DFT results

hydroxylated monoclinic ZrO2(-111), with 2.3 terminal OH, 2.3 bridging OH and 2.3 H2O per nm², reaction O-H* + MoO2Cl2 → O-MoO2Cl* + HCl (first ligand exchange), 1.33 nm² cell; r2SCAN+rVV10 (remark: includes a rearrangement of the surface; other bonds change too); ZPE correction to the pre-reaction adsorption energy 0.03 eV
bare amorphous InGaZnO4, reaction SiH2Cl2 → SiH2Cl* + Cl* (dissociative adsorption), 1.16 nm² cell; r2SCAN+rVV10 (remark: one patch of a glass that a learned potential made); ZPE correction to the pre-reaction adsorption energy 0.04 eV
adsorbate-free AlAs(110), reaction GaCl3(g) → GaCl2* + Cl* (dissociative adsorption; GaCl2 goes to the As atom and Cl to the Al atom) at two bonded surface atoms (bare Al and bare As), in-plane supercell area of 1.36 nm²; r2SCAN+rVV10; ZPE correction to the pre-reaction adsorption energy 0.03 eV